C2Ga2TiV3 in P3m1 was studied in r2SCAN, where its avg. Bader charge (Ti) equals 1.46 e, its avg. Bader charge (V) equals 1.23 e, its avg. Bader charge (Ga) equals -0.72 e and its avg. Bader charge (C) equals -1.85 e.
ordered Hf0.8Ti0.2Ru in P4/mmm was studied in r2SCAN, where its small-sphere absorption in water over the 400–700 nm range equals 9.3 μm²/μm³ and its small-sphere absorption in water over the 700–1350 nm range equals 4.2 μm²/μm³.
Within r2SCAN, Mo6S8Sn in R-3 is found to have a Vzz(Sn) of -12.3 ×10²¹ V/m², a η of the EFG at Sn of 0.00, a Vzz(Mo) of -2.61 ×10²¹ V/m², a η of the EFG at Mo of 0.98, a size of the Mo NMR quadrupolar coupling CQ of 1.39 MHz and a highest NQR transition frequency for Mo of 0.369 MHz.
ordered SrMg0.8Zn0.2 in P4/mmm was studied in r2SCAN, where its shear modulus G equals 13.6 GPa, its modulus of elasticity in tension equals 33.7 GPa, its Poisson coefficient equals 0.24, its density ρ equals 2.83 g/cm3, its bulk modulus B equals 21.7 GPa and its universal anisotropy index A^U equals 1.5.